Computed values

Compound  Symmetry  Theory  Result
FeTaSe3  Cmc21, no. 36  r2SCAN+rVV10  computed bandgap 0.00 eV
LiBa3PtO6  R-3c, no. 167  r2SCAN  average spin moment ms per Pt site including the moments it induces 0.99 Bohr magnetons
CaCeReH6  F-43m, no. 216  r2SCAN  atomic volume 11.1 Å3/atom
Hf2GeSb  P63/mmc, no. 194  r2SCAN  atomic volume 22.0 Å3/atom
TaS3  P21/m, no. 11  r2SCAN+rVV10  bulk modulus divided by modulus of rigidity 1.66; longitudinal sound velocity 4.01 km/s; shear wave velocity 2.32 km/s; vm 2.57 km/s; Debye temp. 288 K; amorphous limit of the lattice thermal conductivity 0.68 W/m-K
BaSrSb4  Pm  r2SCAN+rVV10  C44 25.6 GPa; C55 9.7 GPa; C66 31.9 GPa; C15 -4.4 GPa; C25 4.1 GPa; C35 -3.9 GPa
Sr2PtCuGa4  Amm2, no. 38  r2SCAN  color coordinate L* 76; CIE 1976 a* coordinate 8; b* coordinate in CIELAB colour space 5; CIELAB chroma C* 9
K3Bi2V3O12  C2/c, no. 15  HSE06  computed bandgap 4.15 eV
NaCl2F8  C2/c, no. 15  r2SCAN shifted to the HSE06 gap  n∞ 1.98; optical dielectric constant 3.93; RI at 589 nm 1.55; long-wavelength birefringence 0.266; birefringence at 589 nm 1.981; direct-transition absorption onset at α = 1 × 10⁴ cm⁻¹ 1.31 eV
LiBaGdO3  Cmcm, no. 63  r2SCAN  average Bader charge of Li 0.86 e; average Bader charge of Ba 1.54 e; average Bader charge of Gd 2.05 e; average Bader charge of O -1.48 e
sinkankasite (MnAl(HPO4)2(OH)·6H2O)  -  r2SCAN+U+rVV10  Mn 3d orbital occupancy per atom 5.2; centroid of the occupied Mn 3d PDOS (E_VBM = 0) -1.76 eV; Al 3p orbital occupancy per atom 0.7; centroid of the occupied Al 3p PDOS (E_VBM = 0) -6.08 eV; H 1s orbital occupancy per atom 0.4; centroid of the occupied H 1s PDOS (E_VBM = 0) -8.00 eV
Cs2MnF5  P4/mmm  r2SCAN+U  average Bader volume of Cs 34.8 Å^3; average Bader volume of Mn 7.5 Å^3; average Bader volume of F 15.5 Å^3